Calculated properties

formula, system, functional, remark, result
free-standing (111) slab of polar orthorhombic (Pca21) Hf0.5Zr0.5O2 with 2 cation layers, "c-axis polarization, alternating hafnium and zirconium planes, uncovered surfaces", HSE06 on r2SCAN+rVV10 geometries, not checked against measurements; the k-mesh can miss a band edge, surface ionization energy at the positive end of the polarization 7.14 eV; ionization potential (IP) of the negative polar face 7.96 eV; P+ surface electron affinity 2.09 eV; Eea (negatively polarised face) 2.90 eV; calculated bandgap (counting any surface states) 5.06 eV
a free-standing (101) film of 6 cation layers cut from polar orthorhombic (Pca21) HfO2, "polar axis c, with 1 × (F⁻ added on the positive face and O replaced by F on the negative face) per 36 Å² cell", HSE06 on r2SCAN+rVV10 geometries, this method missed its lab check; the k-mesh can miss a band edge, ionization energy (IE) from the bulk VBM at the face with positive polarization charge 8.09 eV; IE from the bulk valence band edge (P⁻ face) 8.47 eV
a free-standing (-111) film of 2 cation layers cut from monoclinic (P21/c) ZrO2, bare, one-shot HSE06 on r2SCAN+rVV10 orbitals and geometries, this method missed its lab check; the k-mesh can miss a band edge, ionization energy from the bulk VBM averaged over both surfaces 7.71 eV